DFT results

A neutral Ni vacancy in orthorhombic NbNiSi in Imma (periodic cell with 36 atoms) was studied in r2SCAN, where its N(E) within ~0.4 eV of EF equals 0.643 states/eV per atom.
Within r2SCAN, the tetragonal europium dicarbide (100) surface in I4/mmm (slab thickness = 9.5 Å) is found to have a net magnetization of 2.28 μ_B/atom.
monoclinic ordered Cd0.5Mg0.25Zn0.25S0.25Te0.75 in Cm was studied in HSE06, where its calculated E_gap equals 1.40 eV.
rhombohedral LaHCl2 in R3m was studied in HSE06+D3, where its volume equals 23.1 Å³ per atom.
Within PBEsol, the (100) surface of Ca2CuFeO3Se in P4/nmm (7.6 Å film) is found to have a net magnetization of 0.53 μ_B/atom.
Within r2SCAN, Cl incorporated on the O sublattice in double perovskite barium dysprosium niobate (16.7% Cl doping) is found to have a N(E) within ~0.4 eV of EF of 0.372 states/eV per atom, a spin polarisation in the vicinity of the Fermi level of -84.53 %, a total spin magnetic moment of the cell of 4 Bohr magnetons and a maximum local spin moment of 4.624 Bohr magnetons.
monoclinic Al4N3P in Pm was studied in SevenNet-l3i5 (machine-learned potential), where its volume equals 12.5 Å³ per atom.
A (10-10)-oriented film of triiron aluminide (~9 Å slab cut parallel to {10-10} of the hexagonal parent structure, with Ru occupying the outermost Fe sites) was studied in LDA, where its net magnetization equals 1.19 μ_B/atom.
monoclinic In3Se2S2 in C2/m was studied in PBEsol+D3(BJ) (remark: doubtful: it includes the strain energy of another functional's geometry), where its formation energy equals -0.57 eV atom⁻¹.
Within HSEsol, trigonal ordered CdS0.375Se0.625 in P3m1 is found to have a calculated largest Eg near the Fermi energy of 1.500 eV and a calculated occupied-unoccupied gap of 1.500 eV.
Within PET-OMat-S (machine-learned potential), Li incorporated on the Zn sublattice (site 4 of 4) in trigonal MgZn2O3 in P3m1 (1 in every 16 substituted) is found to have a substitutional energy of -0.07 eV.
orthorhombic gadolinium chromite in Pnma was studied in r2SCAN (remark: not the ground state), where its formation energy equals -3.14 eV atom⁻¹.